Crystal, Symmetry, Method, Number of electrons in occupied 6d states per Th atom, Occupied Th 6d band center relative to the valence band maximum [eV], Number of electrons in occupied 5f states per Th atom, Occupied Th 5f band center relative to the valence band maximum [eV], Number of electrons in occupied 2p states per B atom, Occupied B 2p band center relative to the valence band maximum [eV]
monoclinic ThB2O5, C2/c, DFT (r2SCAN), 1.3, -3.30, 0.6, -2.18, 1.0, -4.41